Calculated properties

At the DFT-HSE06 level, a two-dimensional (2D) nanosheet of BiSbSTe2 (R3m) (1L nanosheet) (remark: doubtful) shows an ionization energy of 6.05 eV.
According to RPBE, the PbSiGe2(11-20) surface (R3m) (4.2 Å slab) has an ionization energy of 4.63 eV.
At the DFT-PBEsol level, the YSc2N3(010) surface (Immm) (6.9 Å slab) shows an ionization energy of 3.37 eV.
According to PBEsol+D3(BJ), a two-dimensional (2D) nanosheet of beta-indium monoselenide (P63/mmc) (2-layer) has an ionization energy of 5.69 eV.
According to DFT-PBE, a two-dimensional (2D) nanosheet of germanium selenide (GeSe) has an ionization energy of 4.11 eV.
At the WC level, the YGaAlN3(100) surface (P21) (15.3 Å slab) shows an ionization energy of 3.64 eV.
According to DFT-HSE06, As substituting for O in a sheet of MgTiO3 (1 in 18) (remark: doubtful) has an ionization energy of 4.70 eV.
According to DFT-PBEsol, the beta-AlGaO3(100) surface (5.9 Å slab) has an ionization energy of 6.90 eV.
At the DFT-HSE06 level, the TiPtSi(010) surface (Pnma) (3.8 Å slab) shows an ionization energy of 4.56 eV.
According to HSEsol, the ordered Sn0.5Si0.5O2(100) surface (I-4) (7.9 Å slab) has an ionization energy of 9.74 eV.
At the DFT-PBEsol level, a two-dimensional (2D) nanosheet of ordered Zr0.75Hf0.25Se2 shows an ionization energy of 5.83 eV.
According to HSE06@PBE, the (100) surface of Ba2ZrS4 (I4/mmm) (4.9 Å film) has an ionization energy of 5.41 eV.
According to DFT (LDA), a two-dimensional (2D) nanosheet of Sc2Se2Te (R3m) (3-layer) (remark: doubtful) has an ionization energy of 5.72 eV.
At the PBE0@PBE level, the N-phase sodium niobate(11-20) surface (8.2 Å slab) shows an ionization energy of 8.68 eV.
According to DFT-PBEsol, the ordered Cd0.5Zn0.5O(11-20) surface (R3m) (6.9 Å slab) has an ionization energy of 5.88 eV.
At the DFT (LDA) level, the CuPt-type In0.5Ga0.5P(11-20) surface (6.0 Å slab) shows an ionization energy of 5.47 eV.